Calculated properties

r2SCAN+rVV10 gives the reaction Si-N + H2 → Si-H + H-N of one molecule with one Si-N bond in non-crystalline Hf₂Si₂O₅N₂ (for a single 1.71 Å bond selected for its low transition-state energy, attacked Si coordinated by 2 O and 2 N, leaving N by 1 Si and 3 Hf at 84°, 123° and 134° to that bond) (remark: a learned potential made the glass) a zero-point correction ΔE_ZPE for the intact molecule adjacent to the bond before reaction (vs. isolated molecule and pristine glass) of 0.15 eV.
r2SCAN+rVV10 predicts that the reaction Si-O + HBr → Si-Br + H-O of one molecule with one Si-O bond in methylated silica glass (SiCOH) with three Si atoms per methyl group (simulation cell Si₃₀C₁₀O₅₅H₃₀) (attack at Si bearing 3 O and 1 C, leaving O attached to 2 Si with a bond angle of 151°, at one 1.63 Å bond selected for a low-energy product) (remark: the glass is a bond-switching model) has a zero-point correction ΔE_ZPE for the intact molecule adjacent to the bond before reaction (vs. isolated molecule and pristine glass) of 0.05 eV and a ZPVE contribution to the reaction energy ΔEr (w.r.t. the gas-phase reactant and guest-free glass) of 0.13 eV.
r2SCAN+rVV10 gives the reaction Si-Si + HBr → Si-Br + H-Si of one molecule with one Si-Si bond in hydrogenated amorphous Si network (H₁₂Si₁₀₈) in which 10% of the atoms are H (at one reaction site screened for a low transition-state energy, with a 2.33 Å bond, first shell of attacked Si: 4 Si, of leaving Si: 4 Si at 89°, 111° and 134° from that bond) (remark: a learned potential made the glass; some cells of the glass have a lower form) a zero-point correction ΔE_ZPE for the intact molecule adjacent to the bond before reaction (vs. isolated molecule and pristine glass) of 0.01 eV.
r2SCAN+rVV10 predicts that the reaction Si-C + HBr → Si-Br + H-C of one molecule with one Si-C bond in organosilicate glass (SiCOH) with CH2 as a quarter of its bridges (modelled as Si32C16O48H32) (at one 1.85 Å bond picked as typical, with the attacked Si bonded to 2 O and 2 C, and the leaving C to 2 H and 2 Si at angles of 109°, 109° and 110° to the bond) (remark: the glass is a bond-switching model) has a zero-point correction ΔE_ZPE for the intact molecule adjacent to the bond before reaction (vs. isolated molecule and pristine glass) of 0.08 eV, a ZPE correction to the TS energy (relative to the gas-phase molecule and the empty glass) of 0.07 eV and a ZPVE contribution to the reaction energy ΔEr (w.r.t. the gas-phase reactant and guest-free glass) of 0.17 eV.
r2SCAN+rVV10 predicts that the reaction Si-CH3 + HBr → Si-Br + CH4 of one molecule with one Si-CH3 bond in organosilicate glass (SiCOH) with one methyl group to each Si (modelled as Si22C22O33H66) (at one 1.85 Å bond picked for a low transition state, with the attacked Si bonded to 2 O and 2 C, and the leaving C to 3 H and 1 Si at angles of 111°, 111° and 113° to the bond) (remark: the glass is a bond-switching model) has a zero-point correction ΔE_ZPE for the intact molecule adjacent to the bond before reaction (vs. isolated molecule and pristine glass) of 0.05 eV, a ZPE correction to the TS energy (relative to the gas-phase molecule and the empty glass) of 0.09 eV and a zero-point energy correction to the energy of reaction (from the gas-phase molecule and the empty glass, with the by-product released as free gas) of 0.08 eV.
r2SCAN+rVV10 predicts that the reaction Si-O + HBr → Si-Br + H-O of one molecule with one Si-O bond in amorphous SiO2 of ordinary density, built by bond switching (at one 1.6 Å bond picked as typical, with the attacked Si bonded to 4 O, and the leaving O to 2 Si at an angle of 147° to the bond) (remark: the glass is a bond-switching model) has a zero-point correction ΔE_ZPE for the intact molecule adjacent to the bond before reaction (vs. isolated molecule and pristine glass) of 0.05 eV.
r2SCAN+rVV10 predicts that the reaction Si-O + H2 → Si-H + H-O of one molecule with one Si-O bond in non-crystalline ZrSiO₄ (a single typical 1.64 Å bond between the attacked Si (bound to 4 O) and the leaving O (bound to 2 Si, bond angle 120°)) (remark: a learned potential made the glass) has a zero-point correction ΔE_ZPE for the intact molecule adjacent to the bond before reaction (vs. isolated molecule and pristine glass) of 0.10 eV.
r2SCAN+rVV10 gives the reaction Si-O + CH3OH → Si-OCH3 + H-O of one molecule with one Si-O bond in amorphous SiOCN with 11 at.% H (Si₄₀O₄₀N₁₈C₁₀H₁₄ model) (attack at the Si of one SiO2N2 unit, 1.62 Å bond taken as typical, leaving O shared by 2 Si with a bridging angle of 130°) (remark: the glass is a bond-switching model) a zero-point correction ΔE_ZPE for the intact molecule adjacent to the bond before reaction (vs. isolated molecule and pristine glass) of 0.11 eV, a ZPE correction to the TS energy (relative to the gas-phase molecule and the empty glass) of 0.02 eV and a ZPVE contribution to the reaction energy ΔEr (w.r.t. the gas-phase reactant and guest-free glass) of 0.13 eV.
r2SCAN+rVV10 gives the reaction Al-O + HF → Al-F + H-O of one molecule with one Al-O bond in amorphous MgAl2O4 (at one 1.84 Å bond picked for a low transition state, with the attacked Al bonded to 5 O, and the leaving O to 2 Al and 1 Mg at angles of 94° and 141° to the bond) (remark: a learned potential made the glass) a zero-point correction ΔE_ZPE for the intact molecule adjacent to the bond before reaction (vs. isolated molecule and pristine glass) of 0.07 eV.
r2SCAN+rVV10 gives the reaction As-As + HF → As-F + H-As of one molecule with one As-As bond in non-crystalline As₂Se₃ (typical single bond, r = 2.46 Å, attacked As (2 Se, 1 As), leaving As (2 Se, 1 As, at 88° and 105° to the bond)) (remark: a learned potential made the glass) a zero-point correction ΔE_ZPE for the intact molecule adjacent to the bond before reaction (vs. isolated molecule and pristine glass) of 0.04 eV and a ZPVE contribution to the reaction energy ΔEr (w.r.t. the gas-phase reactant and guest-free glass) of 0.00 eV.
r2SCAN+rVV10 predicts that the reaction Si-Si + HCl → Si-Cl + H-Si of one molecule with one Si-Si bond in a-SiO_x with x = 1.75 (simulation cell: Si₄₀O₇₀) (one bond selected for low TS energy, r = 2.35 Å, CN(attacked Si) = 3 O + 1 Si, CN(leaving Si) = 3 O + 1 Si, angles to the bond at the leaving atom 105°, 112° and 116°) (remark: the glass is a bond-switching model) has a zero-point correction ΔE_ZPE for the intact molecule adjacent to the bond before reaction (vs. isolated molecule and pristine glass) of 0.05 eV and a ZPVE contribution to the reaction energy ΔEr (w.r.t. the gas-phase reactant and guest-free glass) of 0.12 eV.
r2SCAN+rVV10 gives the reaction Si-O + NH3 → Si-NH2 + H-O of one molecule with one Si-O bond in borosilicate glass with four B to 15 Si (modelled as Si30B8O72) (at one 1.63 Å bond picked for a low transition state and for a low product, with the attacked Si bonded to 4 O, and the leaving O to 1 B and 1 Si at an angle of 137° to the bond) (remark: the glass is a bond-switching model) a zero-point correction ΔE_ZPE for the intact molecule adjacent to the bond before reaction (vs. isolated molecule and pristine glass) of 0.14 eV, a ZPE correction to the TS energy (relative to the gas-phase molecule and the empty glass) of 0.09 eV and a ZPVE contribution to the reaction energy ΔEr (w.r.t. the gas-phase reactant and guest-free glass) of 0.11 eV.